DFT results

Sb2Se (P-3m1), neutral vacancy on the selenium sublattice (V_Se) (6-fold site), Se-rich limit, 36-atom supercell; vdW-DF2 (remark: doubtful: it includes the strain energy of another functional's geometry); formation energy E_f: 1.5 eV
Mo4AlGeC2 (P-6m2), gallium substituting for germanium (Ga_Ge), 1 of 4 replaced; r2SCAN-L (remark: doubtful: it includes the strain energy of another functional's geometry); ΔE_sub: -0.4 eV
In2AlAs3 (P2_1), neutral arsenic interstitial (As_i), pure-element reservoirs, 48-atom supercell; PET-OMat-S (machine-learned potential); formation energy E_f: 2.4 eV
LiInS2(100) surface (Pna2_1), 6.9-Å-thick slab; HSE06; theoretical bandgap: 2.9 eV; vs lab value: bulk LiInS2 (orthorhombic, Pna21): band gap 3.57 eV (direct)
Y2Mn2ReNiSi4 (I-4); HSE06; theoretical bandgap: 0.0 eV
Ca5Ag2Al (Fmmm), tin substituting for aluminum (Sn_Al), 1 of 4 replaced; SCAN+rVV10; electronic density of states near the Fermi level (within about 0.4 eV): 0.637 states/eV per atom
Mg2TaPd9 (P4/mmm), neutral nitrogen interstitial defect (N_i), pure-element reservoirs, 24-atom supercell; r2SCAN+SOC (remark: doubtful: it includes the strain energy of another functional's geometry); formation energy E_f: 1.0 eV
CuP2O4H4 (P21/c), neutral H interstitial, 44-atom cell, from the pure elements; MACE-MPA-0+D3(BJ) (machine-learned potential); formation energy E_f: -0.3 eV
Zn3SSeTe (Imm2); PBEsol (remark: without LO-TO splitting); highest phonon wavenumber at q = 0 (without LO–TO splitting): 279 cm-1
Cs2KNiF6 (Fm-3m), strontium substituting for cesium (Sr_Cs), 1 of 8 replaced; HSEsol; electronic density of states near the Fermi level (within about 0.4 eV): 0.070 states/eV per atom; spin polarization P close to the Fermi level: -100 %; total magnetic moment per cell: 7 μ_B; largest on-site spin moment: 2.077 μ_B
Ni7Zn3 (C2/m), aluminum substituting for nickel (Al_Ni) (site 2 of 4), with 7.14% aluminum; PBEsol; electronic density of states near the Fermi level (within about 0.4 eV): 1.003 states/eV per atom; spin polarization P close to the Fermi level: -7.05 %; total magnetic moment per cell: 0.826 μ_B; largest on-site spin moment: 0.109 μ_B
Ag2Cu3(10-11) surface (R-3m), 9.4-Å-thick slab; r²SCAN; γ_surf: 1.1 J/m^2
CoNi2Se4(010) surface (C2/m), 9.0-Å-thick slab; OFR2; electron work function: 5.0 eV
LaAu10Ag2 (P-1), neutral hydrogen interstitial defect (H_i), supercell size: 26 atoms; r2SCAN+SOC; electronic density of states near the Fermi level (within about 0.4 eV): 0.297 states/eV per atom
NbMo5PtAg (Pmm2), neutral vacancy on the molybdenum sublattice (V_Mo) (site 3 of 3), supercell size: 32 atoms; HSE06; electronic density of states near the Fermi level (within about 0.4 eV): 0.740 states/eV per atom
WO2 (Fm-3m), (110) surface, 3.5 Å film; r²SCAN; mean nearest-neighbor separation: 2.004 angstrom; distance between the top and bottom atomic planes of the slab: 1.968 angstrom; minimum nearest-neighbour distance: 2.004 angstrom
MgHf12Al3 (P4/mmm), neutral Al-on-Hf antisite (site 2 of 5), 32-atom cell, from the pure elements; r2SCAN+D3(BJ); formation energy E_f: -0.4 eV
CuGe2As3(100) surface (Imm2), 7.9-Å-thick slab; TM; electronic density of states near the Fermi level (within about 0.2 eV): 0.240 states/eV per atom
Sn3Ge5 (Cm), neutral vacancy on the germanium sublattice (V_Ge) (site 2 of 5), Ge-rich limit, 32-atom supercell; PBEsol; formation energy E_f: 1.2 eV
GeSi3C3Sn(010) surface (Amm2), 10.3-Å-thick slab; HSE06 (remark: doubtful); electronic density of states near the Fermi level (within about 0.2 eV): 0.209 states/eV per atom
Ta3NbV6Si6 (Amm2); r²SCAN; unit cell dimension a: 4.889 angstrom; lattice parameter b: 12.91 angstrom; c-axis lattice parameter: 7.111 angstrom
Rh3Ga2Al2 (R-3m); r²SCAN; electronic density of states near the Fermi level (within about 0.2 eV): 0.458 states/eV per atom
Ca2AlF8(100) surface (C2/m), 8.8-Å-thick slab; r2SCAN+D3(BJ)-ATM; electronic density of states near the Fermi level (within about 0.2 eV): 0.925 states/eV per atom
TaWSe3Te (Imm2); r²SCAN; electronic density of states near the Fermi level (within about 0.4 eV): 0.425 states/eV per atom
Ru2CoCuAl2(101) surface (P4/mmm), 8.3-Å-thick slab; PBEsol; electronic density of states near the Fermi level (within about 0.2 eV): 1.075 states/eV per atom
Cs3RbNa2As2(11-20) surface (P3m1), 8.1-Å-thick slab; HSE06; E_vac − E_VBM: 2.3 eV
Sc2Ni2Zn, (010) film, about 8 Å thick (on the ordered crystal's own axes), with Ir for the outermost Ni; HISS; theoretical bandgap: 0.0 eV
Ge3As2P (C2/m); r2SCAN+rVV10; theoretical bandgap: 0.6 eV
La6GeP2Te3 (P-1), neutral vacancy on the lanthanum sublattice (V_La) (next to 2 Ge, 1 P and 3 Te), supercell size: 36 atoms; r²SCAN (remark: doubtful: the average over energy may be far from the value at the Fermi level itself, and can even change the other way); electronic density of states near the Fermi level (within about 0.4 eV): 0.328 states/eV per atom
CaCu2GeSe4(100) surface (I-42m), 15.2-Å-thick slab; PBEsol; theoretical smallest direct gap: 0.811 eV
TiAgAl2 (I-4m2), neutral Ti vacancy, 36-atom cell; PBEsol; electronic density of states near the Fermi level (within about 0.4 eV): 0.784 states/eV per atom
ScRh6Ga5(010) surface (Cmmm), 12.8-Å-thick slab; HISS (remark: doubtful: it includes the strain energy of another functional's geometry); γ_surf: 1.7 J/m^2